- Ti2HfN3 (I4/mmm): vdW-DF-cx density of states within about 0.4 eV of the Fermi level 0.374 states/eV per atom
- AlZr2AsTe2 (P-4m2), Pb dopant on an Al site (Pb_Al), 1 in 4: rSCAN density of states within about 0.4 eV of the Fermi level 0.265 states/eV per atom
- Ta3CrTe8, sheet: LDA (remark: not the ground state) density of states within about 0.4 eV of the Fermi level 0.521 states/eV per atom, spin polarisation near the Fermi level 23.05 %, largest spin moment on one atom 2.375 μB
- B2 AlIr (Pm-3m): GGA-PBE (remark: doubtful) density of states within about 0.4 eV of the Fermi level 0.258 states/eV per atom